| compound | system | theory | remark | result |
|---|---|---|---|---|
| three-coordinated Si defect (2 × Si, 1 × O neighbors) near the interface of Si(001) with Al2O3 | 0.6 Å into the Si from interface 2, the lower (001) face of Si against Al2O3, total charge 0, reaction: Si• + NH3 → Si-NH2 + H | HISS | one path at one site in one model; the bonds that change differ from those named; the released atom ends up bonded, not free; not checked against measurements | reverse barrier 1.15 eV |
| hydroxylated bixbyite In2O3(111), with 3.4 bridging OH per nm² | reaction OH* + MeSO3H → O3SMe* + H2O (surface group's replacement), 1.78 nm² cell | r²SCAN+rVV10 | not checked against measurements; a barrierless path may exist; a higher saddle may lie on the way; a lower path may exist; the product isn't quite the equation's; the saddle covers only a later part of the step; the saddle covers only part of the step | reverse barrier (from the adsorbed products) 0.35 eV |
| (NH2 + H)/GaN(10-10) (1 NH2 per top Ga site, 1 H per top N site) | etch step *Ga + *NH2 + HF(g) → *Ga-F + NH3(g) (HF turning NH2 into NH3; once the site has reacted with 1 HF), 0.99 nm² surface cell | HSE06-D3(BJ)//r²SCAN+rVV10 | not checked against measurements; a barrierless path may exist; a higher saddle may lie on the way; a lower path may exist; the saddle covers only a later part of the step; the saddle covers only part of the step; the saddle may be that of another motion | reverse barrier (from the adsorbed products) 1.27 eV |
| H-covered (0001) surface of InN | reaction NH3(g) + H* → NH2* + H2(g) (exchange with a surface group; the molecule's H atom bonds to the surface group's H atom, and the rest of the molecule stays on the surface) at a surface In atom, 0.75 ML H coverage, 1.30 nm² surface cell | r²SCAN+rVV10 | not checked against measurements; a higher saddle may lie on the way; the barrier may be largely the molecule's release from another site; the saddle covers only a later part of the step; the saddle covers only part of the step; the saddle may be that of another motion | reverse barrier (from the adsorbed products) 0.35 eV |
| adsorbate-free GaP(110) | etch step *GaBr2 + Br2(g) → *GaBr2-Br + Br (on 1 P), where Br is shared with Ga (Br2 splitting its Br-Br bond; once the site has reacted with 2 Br2), 1.25 nm² surface cell | rev-vdW-DF2//r²SCAN+rVV10 | not checked against measurements; a barrierless path may exist; a higher saddle may lie on the way; a lower path may exist; the molecule first splits at other atoms; the saddle covers only a later part of the step; the saddle covers only part of the step | reverse barrier 0.04 eV |
| adsorbate-free InP(110) | etch step COF2(g) → COF (on 1 P) + F (on 1 In) (COF2 breaking its C-F bond), 1.47 nm² surface cell | HSE06-D3(BJ)//r²SCAN+rVV10 | not checked against measurements; the path starts from an adduct; the saddle covers only a later part of the step; the saddle covers only part of the step | reverse barrier 0.53 eV |
| a-Si3N4 surface at coverages of 4.3 nm⁻² for NH2 and 4.3 nm⁻² for NH | etch step (*N)2(*NH)Si(NH2) + HF(g) + NH3(g) → (*N)2SiF(NH2)···*NH2 + NH3(g) (HF adding across the Si-N back bond (to *NH), with NH3 as the proton's relay), the Si initially bonded to N (1.71, 1.71, 1.81, 1.85 Å), simulation cell of 1.16 nm² | r²SCAN+rVV10 | this method missed its lab check on barriers; a higher saddle may lie on the way; a lower path may exist; its edge-sharing tetrahedra may be unusually reactive; one patch of a glass that a learned potential made; one site of one small amorphous model; other bonds change too; the saddle covers only a later part of the step; the saddle covers only part of the step; the surface is metastable, as it has a lower form | reverse barrier (from the adsorbed products) 2.91 eV |
| silicon dangling bond backed by two Si and one Ge near the interface of SiO2 on Si0.5Ge0.5(001) biaxially strained to Si | 0.8 Å into the Si0.5Ge0.5 from interface 2, total charge +1, reaction: Si-H + H on an anion → bare Si + H2 | r²SCAN | one path at one site in one model; the same calculation in HSE06 missed its lab check | reverse barrier 0.36 eV |